- zinc-blende GaP in F-43m, P-site O complexed with Ga-site Cd (O_P–Cd_Ga), charge -1, spin 1/2, about C3v symmetry, nucleus: Ga with 4 P at 2.36 to 2.37 Å, 3.99 Å from the atom with the most spin, mean of 3 alike: HSE06 (remark: this charge is never the stable one; probably depends on the cell's size) N↑ − N↓ in the atom's Voronoi cell 0.007 electrons, N_s↑ − N_s↓ in the atom's PAW sphere 0.002 electrons, local p-channel spin population (PAW-sphere projection) 0.002 electrons, d-orbital spin population in the atom's PAW sphere 0.002 electrons
- 3C-SiC in F-43m, Si-site Sc (Sc_Si), 3C polytype, charge 0, spin 1/2, about C3v symmetry, nucleus: Si with 4 C at 1.88 Å, 4.53 Å from the atom with the most spin, mean of 3 alike: HSE06 N↑ − N↓ in the atom's Voronoi cell 0.008 electrons, N_s↑ − N_s↓ in the atom's PAW sphere 0.001 electrons, local p-channel spin population (PAW-sphere projection) 0.004 electrons, d-orbital spin population in the atom's PAW sphere 0.002 electrons
- monoclinic HfO2 in P2_1/c, Hf-site Zr complexed with Hf-site Si (Zr_Hf–Si_Hf), charge -1, spin 1/2, about C1 symmetry, nucleus: Si with 3 O at 1.67 to 1.70 Å, part of the defect and with the most spin: r2SCAN on HSE06 geometries N↑ − N↓ in the atom's Voronoi cell 0.611 electrons
- Si2N2O in Cmc21, Ni on Si's site, charge -1, spin 3/2, about C1 symmetry, nucleus: Si with 1 O at 1.63 Å and 3 N at 1.68 to 1.73 Å, 3.0 Å from the atom with the most spin: DD-PBE0 on HSE06 geometries N↑ − N↓ in the atom's Voronoi cell 0.007 electrons